Simulation summary

## LiO$_{6}$RbTa$_{2}$ in R3m
PBEsol results
m$_{h}$* (harmonic average over directions): 1.546 m_0

## LaO$_{9}$Ta$_{3}$ in C2/m, -0.8% uniaxial strain parallel to [001]
PBEsol results
remark: doubtful
m$_{h}$* (harmonic average over directions): 1.633 m_0

## Ag$_{2}$As$_{2}$HgMgS$_{6}$ in P1, -1.5% uniaxial strain parallel to [100]
mBJ results
m$_{h}$* (harmonic average over directions): 1.290 m_0

## WMoTe4 in P-6m2
r2SCAN+rVV10 results
remark: doubtful
m$_{h}$* (harmonic average over directions): 1.284 m_0

## Ge$_{2}$O$_{6}$ScTa in Fm$\bar{3}$m
PBEsol results
remark: doubtful
m$_{h}$* (harmonic average over directions): 1.543 m_0

## Mg$_{3}$Pb$_{3}$S$_{5}$Se in P3m1
PBEsol results
m$_{h}$* (harmonic average over directions): 0.304 m_0

## KLiO$_{6}$Ta$_{2}$ in R3, (0001)-plane biaxial strain: -2.4%
rev-vdW-DF2 results
remark: doubtful
m$_{h}$* (harmonic average over directions): 2.241 m_0

## BiGaO$_{4}$ in P3$_{1}$21
r2SCAN results
remark: doubtful
m$_{h}$* (harmonic average over directions): 4.707 m_0

## ordered Hf$_{0.5}$Ti$_{0.5}$O$_{2}$ in P2$_{1}$/m
PBEsol results
m$_{h}$* (harmonic average over directions): 1.784 m_0

## Zn4SnSiO8 in P2/m
PBE results
m$_{h}$* (harmonic average over directions): 1.295 m_0

## ordered Ge$_{0.125}$Si$_{0.875}$C in P3m1, +1.5% uniaxial strain parallel to [0001]
GLLB-SC results
m$_{h}$* (harmonic average over directions): 0.672 m_0

## GaLuO$_{3}$ in Imm2
PBE results
remark: doubtful
m$_{h}$* (harmonic average over directions): 1.507 m_0